Calculated properties

InAl2NAs2 (I-4m2), -1% equibiaxial strain in (001) | DFT (r2SCAN) | strain energy per atom: 1.635 meV/atom | average in-plane stress (tensile positive): -1.416 GPa
ZB InP, +2% [111] uniaxial strain, lateral dimensions fixed | DFT (PBEsol) | strain energy per atom: 3.595 meV/atom | uniaxial tensile stress (negative in compression): 2.394 GPa
zinc-blende AlP (F-43m), -4.5% biaxial strain in (001), no Poisson relaxation | SCAN | strain energy per atom: 57.48 meV/atom | average in-plane stress (tensile positive): -10.99 GPa
Nowotny–Juza LiZnN, +3% biaxial strain in (111), no Poisson relaxation | DFT (PBEsol) | strain energy per atom: 14.22 meV/atom | average in-plane stress (tensile positive): 7.684 GPa
wurtzite ZnTe, -2.4% equibiaxial strain in (0001) | AM05 | strain energy per atom: 11.15 meV/atom
alpha-Mg3Sb2, -1.5% equibiaxial strain in (0001) | LAK | strain energy per atom: 4.290 meV/atom | average in-plane stress (tensile positive): -1.736 GPa
fluorite CdF2 (Fm-3m), +0.75% biaxial strain in the (001) plane | PET-OMat-S (machine-learned potential) | strain energy per atom: 0.799 meV/atom | average in-plane stress (tensile positive): 1.229 GPa
beta-LiAl (Fd-3m), -1% equibiaxial strain in (001) | PET-OMat-S (machine-learned potential) | strain energy per atom: 0.688 meV/atom | average in-plane stress (tensile positive): -0.663 GPa
2H-SiC, -1.6% equibiaxial strain in (11-20) | MACE-MPA-0 (machine-learned potential) | strain energy per atom: 9.259 meV/atom | average in-plane stress (tensile positive): -8.986 GPa
ScInAlN3 (P3m1), +2% uniaxial strain along [0001] | PET-OMat-S (machine-learned potential) | strain energy per atom: 5.134 meV/atom | uniaxial tensile stress (negative in compression): 7.520 GPa
indium aluminum nitride InAlN2 (P3m1), +1.6% biaxial strain in (0001), no Poisson relaxation | DFT (PBE) | strain energy per atom: 6.564 meV/atom | average in-plane stress (tensile positive): 5.283 GPa
GeSi3 (P3m1), -3% biaxial strain in the (0001) plane | PET-OMat-S (machine-learned potential) | strain energy per atom: 24.96 meV/atom | average in-plane stress (tensile positive): -6.537 GPa